orthorhombic TiC₃O₈ (Cmmm, orthorhombic) / GGA-PBE (remark: doubtful: it includes the strain energy of another functional's geometry) / energy of formation: -0.15 eV per atom
Sn4SSe2Te (Pmm2) / r²SCAN (remark: doubtful: it includes the strain energy of another functional's geometry) / energy of formation: -0.33 eV per atom
orthorhombic NbW₃C₂N₂ (Pmm2, orthorhombic) / GGA-PBEsol / energy of formation: -0.53 eV per atom
trigonal GeReS₂Se₂ (P3m1, trigonal) / DFT-LDA (remark: doubtful: it includes the strain energy of another functional's geometry) / energy of formation: -0.18 eV per atom
HfTi3Nb2N6 (P3m1) / r2SCAN+SOC (remark: doubtful: it includes the strain energy of another functional's geometry) / energy of formation: -1.64 eV per atom
monoclinic Ta₃GeSi₅ (Cm, monoclinic) / GGA-PBE / energy of formation: -0.35 eV per atom
tetragonal Pb₂TiSnO₆ (P4/mmm, tetragonal) / MACE-MPA-0 (machine-learned potential) / energy of formation: -1.96 eV per atom
TaHf2VC2 (Cm) / GGA-PBE / energy of formation: -0.54 eV per atom
HfZrS4 (P21/m) / SevenNet-l3i5 (machine-learned potential) / energy of formation: -1.50 eV per atom
rhombohedral Sc₃InN₄ (R-3m, rhombohedral) / PET-MAD-S 1.6 (machine-learned potential) / energy of formation: -1.65 eV per atom
orthorhombic Si₃NbC₄ (Cmmm, orthorhombic) / PET-OMat-S (machine-learned potential) / energy of formation: 0.46 eV per atom
Mg2HfZrO6 (P4/mmm) / GGA-PBE (remark: doubtful: it includes the strain energy of another functional's geometry) / energy of formation: -2.60 eV per atom